Calculated properties

As measured, unstrained VPt3 (phase not stated) has an ordered moment of 1 μB (for V, 1.7 K, atomically ordered).
Task: estimate the PBEsol result for D022 VPt3 (I4/mmm) (-1.5% biaxial strain in the (100) plane).
Answer: average DOS within approximately ±0.2 eV of the Fermi level 0.940 states/eV per atom, average band velocity magnitude at EF 3.011 10⁵ m/s, spin polarisation of the electronic states near the Fermi level 21.01 %, largest atomic spin magnetic moment 0.353 μB, energy relative to the unstrained structure 7.246 meV per atom and mean in-plane normal stress in the tension-positive convention -5.372 GPa

Task: estimate the r²SCAN+SOC result for Pb4La5 (C2/m).
Answer: average DOS within approximately ±0.2 eV of the Fermi level 0.661 states/eV per atom

Task: estimate the revTPSS result for D022 NbAl3 (I4/mmm) (-1% biaxial strain in the (110) plane).
Answer: average DOS within approximately ±0.2 eV of the Fermi level 0.158 states/eV per atom, average band velocity magnitude at EF 2.918 10⁵ m/s, energy relative to the unstrained structure 3.637 meV per atom and mean in-plane normal stress in the tension-positive convention -3.652 GPa

Task: estimate the PBEsol result for Rh3Pt4 (Immm) (-1.2% uniaxial strain along [001]).
Answer: average DOS within approximately ±0.2 eV of the Fermi level 1.734 states/eV per atom, energy relative to the unstrained structure 2.165 meV per atom and uniaxial stress (tension positive) -4.243 GPa

Task: estimate the LDA result for Au2Se (P-3m1).
Answer: average DOS within approximately ±0.2 eV of the Fermi level 0.554 states/eV per atom and average band velocity magnitude at EF 8.362 10⁵ m/s

Q: What does SCAN give for L12 ScIr3 (Pm-3m) (at 2 GPa)?
A: The average DOS within approximately ±0.2 eV of the Fermi level is 0.977 states/eV per atom and the average band velocity magnitude at EF is 4.154 10⁵ m/s.

Task: estimate the r²SCAN+SOC result for GaNi6Mn (P-6m2).
Answer: average DOS within approximately ±0.2 eV of the Fermi level 0.765 states/eV per atom, largest atomic spin magnetic moment 3.680 μB and largest magnitude of the atomic orbital moment μL 0.028 μB

Task: estimate the HSE06 result for NiCoPt (P3m1).
Answer: average DOS within approximately ±0.2 eV of the Fermi level 0.384 states/eV per atom, spin polarisation of the electronic states near the Fermi level -30.22 % and largest atomic spin magnetic moment 2.187 μB

Task: estimate the r2SCAN result for Ti2WAl2 (P4/mbm).
Answer: average DOS within approximately ±0.2 eV of the Fermi level 0.667 states/eV per atom, modulus of rigidity (Hill average) 74.76 GPa, isotropic Young's modulus in the Voigt–Reuss–Hill (VRH) scheme 192.7 GPa, single-crystal elastic constant C11 227.0 GPa, single-crystal elastic constant C12 157.8 GPa and single-crystal elastic constant C13 113.1 GPa

Task: estimate the r2SCAN result for InAuSc2 (P4/mmm).
Answer: average DOS within approximately ±0.2 eV of the Fermi level 0.632 states/eV per atom and average band velocity magnitude at EF 4.130 10⁵ m/s

Q: What does LAK give for Rh4Cr3 (I4/mmm) (-3% (001) biaxial strain)?
A: The average DOS within approximately ±0.2 eV of the Fermi level is 0.877 states/eV per atom.

Task: estimate the vdW-DF-C09 result for Co2YSi2 (I4/mmm) (at 10 gigapascals).
Answer: average DOS within approximately ±0.2 eV of the Fermi level 0.543 states/eV per atom

Q: What does r2SCAN give for ZrS (P4/nmm) (+1.5% biaxial strain in the (110) plane)?
A: The average DOS within approximately ±0.2 eV of the Fermi level is 0.667 states/eV per atom, the average band velocity magnitude at EF is 4.592 10⁵ m/s, the energy relative to the unstrained structure is 6.710 meV per atom and the mean in-plane normal stress in the tension-positive convention is 3.814 GPa.

Task: estimate the vdW-DF-cx result for Sc4CGa2 (I4/mmm) (in the unit cell of Y4CGa2) (remark: doubtful: the average over energy may be far from the value at the Fermi level itself, and can even change the other way).
Answer: average DOS within approximately ±0.2 eV of the Fermi level 0.336 states/eV per atom

Task: estimate the HSE06 result for TeSe (Fm-3m).
Answer: average DOS within approximately ±0.2 eV of the Fermi level 0.453 states/eV per atom and average band velocity magnitude at EF 18.46 10⁵ m/s

Task: estimate the r²SCAN+rVV10+SOC result for Ni2Au7 (P-31m) (-1.5% uniaxial deformation along [1-100]).
Answer: average DOS within approximately ±0.2 eV of the Fermi level 0.601 states/eV per atom

Q: What does WC give for Zr2LaMg3 (P4/mmm)?
A: The average DOS within approximately ±0.2 eV of the Fermi level is 1.195 states/eV per atom.

Task: estimate the r²SCAN-L result for Ni3PdCo (Imm2) (+2.4% uniaxial deformation along [001]).
Answer: average DOS within approximately ±0.2 eV of the Fermi level 1.290 states/eV per atom, spin polarisation of the electronic states near the Fermi level -77.06 % and largest atomic spin magnetic moment 1.855 μB

Task: estimate the r2SCAN result for InWTiC (P63mc).
Answer: average DOS within approximately ±0.2 eV of the Fermi level 0.386 states/eV per atom, modulus of rigidity (Hill average) 111.5 GPa, isotropic Young's modulus in the Voigt–Reuss–Hill (VRH) scheme 275.4 GPa, single-crystal elastic constant C11 321.6 GPa, single-crystal elastic constant C12 84.80 GPa and single-crystal elastic constant C13 111.4 GPa

Task: estimate the PBEsol result for MoV2C2 (Cmc21) (in the unit cell of V2CrC2).
Answer: average DOS within approximately ±0.2 eV of the Fermi level 0.543 states/eV per atom

Task: estimate the LDA result for Nb5Ta4 (P-3m1).
Answer: average DOS within approximately ±0.2 eV of the Fermi level 1.391 states/eV per atom

Task: estimate the PBEsol result for VInCaF6 (P312) (uniaxial [0001] strain of +2%, laterally clamped).
Answer: average DOS within approximately ±0.2 eV of the Fermi level 0.909 states/eV per atom, spin polarisation of the electronic states near the Fermi level 100 %, largest atomic spin magnetic moment 1.853 μB, energy relative to the unstrained structure -0.001 meV per atom and uniaxial stress (tension positive) 0.513 GPa

Q: What does vdW-DF2 give for Y2Fe3CoGe4 (C222)?
A: The average DOS within approximately ±0.2 eV of the Fermi level is 0.788 states/eV per atom and the largest atomic spin magnetic moment is 0.001 μB.

Q: What does LDA give for Cu4AgNb (F-43m)?
A: The average DOS within approximately ±0.2 eV of the Fermi level is 0.446 states/eV per atom, the modulus of rigidity (Hill average) is 92.89 GPa, the isotropic Young's modulus in the Voigt–Reuss–Hill (VRH) scheme is 242.6 GPa, the single-crystal elastic constant C11 is 310.1 GPa, the single-crystal elastic constant C12 is 157.2 GPa and the single-crystal elastic constant C44 is 105.8 GPa.